{"formula": "indium zinc oxide (amorphous, 1 In per 5 Zn)", "case": "Zn atom (neighbours O at 1.88, 1.89 and 1.89 Å; nearest metal Zn at 2.74 Å; 2.58 Å from the defect) at an O vacancy (charge +2; the missing O was bonded to 2 In and 2 Zn; nearest metals Zn at 2.0 Å, In at 2.4 Å, Zn at 2.6 Å, In at 2.9 Å and Zn at 3.3 Å)", "xc": "HSE06 ΔSCF on r²SCAN geometries", "remark": "not checked against measurements; a learned potential made the glass; without the cell's charged background, about 0.2 eV higher per unit of positive charge", "Zn 2p core-level shift (CLS) from the mean Zn binding energy in the pristine film [eV]": 0.74}
{"formula": "gallium zinc oxide (amorphous, 1 Ga per 5 Zn)", "case": "Zn atom (with a share of the trapped electrons; neighbours O at 2.05, 2.08, 2.18 and 2.42 Å; nearest metal Zn at 2.65 Å; 1.62 Å from the defect) at an O vacancy with one H 2.4 Å away (charge -1; as H on metal; the missing O was bonded to 4 Zn; the metals nearest to the vacant site are Zn at 1.6 Å, Zn at 1.6 Å, Zn at 1.8 Å, Zn at 2.3 Å and Zn at 3.2 Å)", "xc": "HSE06 ΔSCF on r²SCAN geometries", "remark": "not checked against measurements; a learned potential made the glass; the structure isn't a minimum in HSE06; it may ionize in a larger cell; metals trap two of the electrons, and in HSE06 such forms are almost never as stable as charge +1; without the cell's charged background, about 0.2 eV higher per unit of positive charge", "Zn 2p core-level shift (CLS) from the mean Zn binding energy in the pristine film [eV]": -0.25}
{"formula": "amorphous In-Ga-Zn-O (In:Ga:Zn = 1:4:1)", "case": "Zn atom (neighbours O at 1.90, 1.94, 1.96 and 2.00 Å; nearest metal Ga at 2.88 Å), defect-free, melt-quenched sample 6", "xc": "r²SCAN ΔSCF", "remark": "not checked against measurements; a learned potential made the glass", "Zn 2p core-level shift (CLS) from the mean Zn binding energy in the pristine film [eV]": -0.08}
{"formula": "amorphous In-Ga-Zn-O (In:Ga:Zn = 1:1:2)", "case": "Zn atom (neighbours O at 1.90, 1.95 and 1.96 Å; H at 1.71 Å; nearest metal Ga at 2.85 Å; 1.71 Å from the defect) at interstitial H (charge -1; as H on metal; nearest metals Zn at 1.7 Å, Ga at 1.7 Å, Zn at 2.6 Å, Ga at 3.2 Å and In at 3.3 Å)", "xc": "HSE06 ΔSCF on r²SCAN geometries", "remark": "not checked against measurements; a learned potential made the glass; usually not the lowest form at this charge; includes a lasting rearrangement of the glass; without the cell's charged background, about 0.2 eV higher per unit of positive charge", "Zn 2p core-level shift (CLS) from the mean Zn binding energy in the pristine film [eV]": -0.21}
{"formula": "gallium zinc oxide (amorphous, 1 Ga per 1 Zn)", "case": "Zn atom (with a share of the trapped electrons; neighbours O at 1.96, 2.10 and 2.13 Å; nearest metal Ga at 2.59 Å; 1.66 Å from the defect) at an O vacancy (charge 0; the missing O was bonded to 2 Ga and 1 Zn; nearest metals Ga at 1.6 Å, Zn at 1.7 Å, Ga at 2.8 Å, Zn at 3.0 Å and Ga at 3.2 Å)", "xc": "r²SCAN ΔSCF", "remark": "not checked against measurements; a learned potential made the glass", "Zn 2p core-level shift (CLS) from the mean Zn binding energy in the pristine film [eV]": 0.05}
{"formula": "amorphous In-Ga-Zn-O (In:Ga:Zn = 2:1:2)", "case": "Zn atom (with a share of the trapped electrons; neighbours O at 1.91, 2.03, 2.18 and 2.34 Å; nearest metal Zn at 2.44 Å; 2.59 Å from the defect) at interstitial H (charge -1; as a hydroxyl; nearest metals Zn at 2.6 Å, In at 2.6 Å, In at 2.9 Å, In at 2.9 Å and In at 3.0 Å)", "xc": "HSE06 ΔSCF on r²SCAN geometries", "remark": "not checked against measurements; a learned potential made the glass; it may ionize in a larger cell; metals trap two of the electrons, and in HSE06 such forms are almost never as stable as charge +1; without the cell's charged background, about 0.2 eV higher per unit of positive charge", "Zn 2p core-level shift (CLS) from the mean Zn binding energy in the pristine film [eV]": -0.84}
{"formula": "gallium zinc oxide (amorphous, 5 Ga per 1 Zn)", "case": "Zn atom (neighbours O at 1.87, 1.98, 2.00 and 2.47 Å; nearest metal Zn at 2.87 Å; 3.32 Å from the defect) at an O vacancy (charge +2; the missing O was bonded to 3 Ga; nearest metals Ga at 2.3 Å, Ga at 2.3 Å, Ga at 2.9 Å, Ga at 3.0 Å and Zn at 3.3 Å)", "xc": "HSE06 ΔSCF on r²SCAN geometries", "remark": "not checked against measurements; a learned potential made the glass; includes a lasting rearrangement of the glass; without the cell's charged background, about 0.2 eV higher per unit of positive charge", "Zn 2p core-level shift (CLS) from the mean Zn binding energy in the pristine film [eV]": 0.57}
{"formula": "indium zinc oxide (amorphous, 5 In per 1 Zn)", "case": "Zn atom (neighbours O at 1.90, 1.92 and 1.95 Å; H at 1.74 Å; nearest metal In at 2.84 Å; 1.74 Å from the defect) at interstitial H (charge -1; as H on metal; nearest metals Zn at 1.7 Å, In at 2.2 Å, In at 2.4 Å, Zn at 3.1 Å and In at 3.1 Å)", "xc": "r²SCAN ΔSCF", "remark": "not checked against measurements; a learned potential made the glass; usually not the lowest form at this charge; includes a lasting rearrangement of the glass; without the cell's charged background, about 0.2 eV higher per unit of positive charge", "Zn 2p core-level shift (CLS) from the mean Zn binding energy in the pristine film [eV]": 0.03}